At the G0W0@r2SCAN level, B4 magnesium selenide shows a calculated smallest vertical QP gap minus fundamental QP gap (G₀W₀ without e–h interaction) of 0.00 eV. According to DFT (r2SCAN), lithium iron(III) oxide in Pmmn has a maximum on-site magnetic moment of 3.75 μ_B, a magnetic polarization J of 0.00 T and a magnetic energy difference ΔE = E_other − EFM (lowest-energy other order) of -165 meV per magnetic atom. In the lab, LiFeO2 (tetragonal, I41/amd) shows an ordered moment of 4.5 μB (for Fe, 77 K). At the r2SCAN+U level, Ag3Cr2F12 in C2/m shows a ρ of 3.16 g cm⁻³ and a signed distance to the hull of all other phases (positive above) of 43 meV atom⁻¹. According to PET-OMat, harmonic (on a structure that the potential relaxed and DFT didn't), PuCrH9 in P-6m2 has a wavenumber of the lowest-lying q = 0 optical phonon computed with an ML potential (negative for an unstable mode) of 145 cm⁻¹, a MLIP highest zone-center phonon frequency without the non-analytical correction of 1903 cm⁻¹, a phonon ω_min over cell-doubling q (ML potential, < 0 if imaginary) of 61 cm⁻¹, a MLIP minimum phonon frequency ω_min (negative if imaginary, otherwise 0) of 0 cm⁻¹, a maximum phonon frequency (machine-learning potential) of 1944 cm⁻¹ and an average vibrational frequency calculated with a machine-learned force field of 979 cm⁻¹.